Computed values

We ran DFT (PBEsol) on HfAg₃C [Pm3̄m] and found that its V/N is 15.8 Å3/atom.